Formula; Symmetry; Theory; Calculated band gap [eV]
triclinic Li2C6H4O8S2·2H2O; P-1, #2; HSE06; 4.18